ordered BiIn0.5Ga0.5O3 in P-6m2, No. 187, on the lattice of Y2InGaO6 / HSE06@PBE / theoretical bandgap: 2.24 eV
rhombohedral LaAlO3 / HSE06@PBE / theoretical bandgap: 5.95 eV; vs lab value: band gap 5.6 eV (perovskite)
InSc3O6 in Pm, at 8 GPa / rev-vdW-DF2 / theoretical bandgap: 2.78 eV
CuGaTe2, sheet / PBE+SOC / theoretical bandgap: 0.00 eV
W2NbCrN4 in P3m1, No. 156, +2% biaxial strain in the (0001) plane / r2SCAN+SOC / theoretical bandgap: 0.00 eV
SmLa in R-3m, No. 166, -0.75% uniaxial strain along [1-100] / DFT (PBE) / theoretical bandgap: 0.00 eV
BN in Fmm2, No. 42 / GW (G0W0 from PBE) / theoretical bandgap: 4.99 eV; vs lab value: BN (hexagonal, P63/mmc): band gap 6.4 eV (approximate)
NiAlF5 in C2/m, No. 12, +1.6% biaxial strain in the (001) plane / DFT (r2SCAN) / theoretical bandgap: 2.81 eV
GeSiN2O in Cm, No. 8 / DFT (PBE) / theoretical bandgap: 3.41 eV
wurtzite MgO in P6_3mc, No. 186, on the lattice of ZnO / WC / theoretical bandgap: 3.59 eV; vs lab value: unstrained MgO (Fm-3m): band gap 7.83 eV
ordered In0.75Al0.25As in Cm, No. 8 / DFT (PBEsol) (remark: doubtful: the gap is so narrow that the bands may be crossed or inverted) / theoretical bandgap: 0.13 eV
ordered Sc0.5Al0.5N in P3m1, No. 156, +3.6% uniaxial strain along [11-20] / DFT (r2SCAN) / theoretical bandgap: 3.61 eV
CuNiSeTe in R3m, at 4 GPa / DFT (PBE) / theoretical bandgap: 0.00 eV
BaSrHfSnO6 in Pmmm, -0.8% uniaxial strain along [010] / r2SCAN+SOC / theoretical bandgap: 4.32 eV
K3BiO3 in P2_13, No. 198 / HSE06+D3(BJ) / theoretical bandgap: 4.48 eV
Pb2InNbO6 in Amm2, No. 38 / hybrid DFT (HSE06) / theoretical bandgap: 4.01 eV